Calculated properties

orthorhombic Ba2Pd3O5 [Cmmm], under an applied pressure of 15 GPa
functional: r²SCAN
lattice constant a: 4.021 Å
lattice constant b: 20.30 Å
density: 7.984 g/cm³
mean distance to the nearest neighbour: 2.122 Å

tetragonal Ta5Zr2 [I4/mmm]
functional: MS1
density of states within about 0.2 eV of the Fermi level: 1.361 states/eV per atom

tetragonal Pb2Zn3SeTe4 [I4mm]
functional: HSE
remark: doubtful: it includes the strain energy of another functional's geometry
formation energy: -0.28 eV per atom

hexagonal NbS [P-6m2], (0001) biaxial strain, ε = +1.5%
functional: optB88-vdW
density of states within about 0.2 eV of the Fermi level: 0.676 states/eV per atom
mean Fermi velocity: 5.202 10⁵ m/s
energy relative to the unstrained cell: 6.692 meV/atom
mean in-plane stress, positive in tension: 4.199 GPa

monoclinic Zr2IClBr4 [Cm], ordered, space group Cm, 33% unlike pairs
functional: HSE06+D3
energy relative to the Amm2 order: 1.118 meV/atom

hexagonal Mn2P [P6_3/mmc]
functional: HISS
density of states within about 0.2 eV of the Fermi level: 0.374 states/eV per atom
shear modulus (Hill average): 122.4 GPa
Young's modulus (Hill average): 314.9 GPa
elastic constant C11: 386.9 GPa
elastic constant C12: 193.3 GPa
elastic constant C13: 145.1 GPa

tetragonal CSe2 [P4_2/mnm], under an applied pressure of 4 GPa
functional: r²SCAN
mean electron effective mass: 0.63 electron masses

rhombohedral ordered GaTe0.5S0.5 [R3m], ε_[1-100] = -3%, uniaxial
functional: rev-vdW-DF2
remark: doubtful
hole mass (harmonic mean over directions): 0.268 m_e